{"compound": "Hf₆Zn₅Ga", "space_group": "Immm", "method": "r2SCAN", "states at the Fermi level [per eV per atom]": 0.41}
{"compound": "Cu₉Ta₁₆O₄₈", "space_group": "Fmmm", "method": "r²SCAN+U", "states at the Fermi level [per eV per atom]": 0.18}